First-principles data

- ordered Na$_{0.5}$Rb$_{0.5}$BiSe$_2$ [C2]: PBEsol (remark: doubtful) total (electronic + ionic) dielectric constant 30.1
- GaP [P42/mnm]: r²SCAN+D3(BJ) total (electronic + ionic) dielectric constant 10.7; vs lab value: GaP (cubic, F-43m): static permittivity = 11.1
- HfLu$_2$MgO$_6$ [R$\bar{3}$]: PBEsol total (electronic + ionic) dielectric constant 15.9
- α-PbO2-type O$_2$Sn: r²SCAN+D3(BJ)-ATM total (electronic + ionic) dielectric constant 11.6; vs lab value: O2Sn (P42/mnm): static permittivity = 9 (ceramic)